Computed values

formula & space group & system & method & remark & ordinary weak-field Hall coefficient at 295 K (negative if electron-like) (averaged over directions) [×10⁻¹⁰ m³/C] \\
\hline
monoclinic LaNiGa & P21/c, monoclinic & r2SCAN-optimized geometry with lattice parameters a < b < c & r²SCAN with spin–orbit coupling + Boltzmann transport with a constant mean free path & the same calculation in r2SCAN missed its lab check & 0.082 \\